PBEsol gives the Mg-Rh-Al compound MgRh2Al (#225) a formation energy of -0.81 eV/atom.
r2SCAN+rVV10 predicts that Ba3AsBr3 (#10) has a shear modulus G of 13.6 GPa and a Young's modulus of 34.3 GPa.
HSE06 predicts that CsHfIO6 (#74) has a calculated bandgap of 2.68 eV.
r2SCAN+rVV10 gives PbMgSb2I4 (#156) a magnetic moment of 0.00 Bohr magnetons per atom.
r²SCAN gives ZnIn2Br4 (zinc indium bromide) (#4) an optical permittivity ε_opt of 4.68.
r2SCAN+rVV10 predicts that LiCrS2 (P-3m1) has an electron effective mass for density of states calculations of 3.20 m_e, an effective electron mass mn* in the direction of lowest mass of 1.03 m_e, a largest principal value of the conduction-band effective mass tensor of 3.84 m_e, an interband spacing to the next-higher band at the electron band edge of 0.09 eV, a hole density-of-states effective mass of 3.88 m_e and a lowest hole effective mass in any crystal direction of 1.06 m_e.
a calculation of effective masses (r2SCAN on HSE06's structure, without spin-orbit coupling) predicts that Mg2Sn(CN2)N2 (#119) has a direction-averaged hole mass of 1.82 m_e, an electron effective mass for density of states calculations of 0.51 m_e, an effective electron mass mn* in the direction of lowest mass of 0.36 m_e, a largest principal value of the conduction-band effective mass tensor of 1.14 m_e, an interband spacing to the next-higher band at the electron band edge of 1.31 eV and a hole density-of-states effective mass of 6.15 m_e.
isotropic Eliashberg theory in PBEsol predicts that the Sc-Re-Os compound Sc2ReOs3 (#194) has an isotropic Migdal–Eliashberg critical temperature of 11.4 K.
r2SCAN+rVV10 gives Tl3InCl4 (thallium indium chloride) (#166) a formation energy of -1.15 eV/atom.
HSE06 gives RbNbOBr4 (#5) a calculated bandgap of 2.87 eV.
r²SCAN gives PbGa2Sb2O7 (#155) a V/N of 17.1 A^3/atom.
r²SCAN predicts that Rb2TiWO6 (rubidium titanium tungsten oxide) (#160) has a magnetic moment of 0.00 Bohr magnetons per atom.